Simulation summary

PdBaSb₂ (Cmcm)
functional: PBEsol
formation enthalpy: -0.84 eV atom⁻¹

monoclinic Cu₂SiS₃
functional: HSE06
formation enthalpy: -0.57 eV atom⁻¹

La8Ag2Al (C2/m)
functional: r2SCAN
formation enthalpy: -0.17 eV atom⁻¹

BaCaCdPBi (Cmc2₁)
functional: PBEsol+D3(BJ)
remark: doubtful: it includes the strain energy of another functional's geometry
formation enthalpy: -0.89 eV atom⁻¹